Simulation summary

Formula; Case; Functional; Remark; ⟨ICOHP⟩ of intact In–P back bonds, before modification, surface In sites taking up 1 added Cl [eV]; Final-state average ICOHP of the unbroken back bonds to P of surface In atoms having 1 added Cl neighbors [eV]
Cl adsorbed on clean InP(110), coverage 2.7 nm⁻²; in-plane supercell area: 1.47 nm2; r2SCAN+rVV10; "a rebuilt layer, which a real surface needn't reach; from a provisional projection"; -4.71; -4.49